compound, space group, functional, computed bandgap [eV], observed
vanadium, "Fddd, #70", r2SCAN, 0.0, "V (phase not stated): band gap 0 eV (metallic, no gap)"
TiAgTlBr6, "P312, #149", HSE06, 1.6, -
Mo2La2Si2C, "C2/m, #12", r2SCAN, 0.0, -
InTl2LiF6, "Fm-3m, #225", HSE06, 5.1, -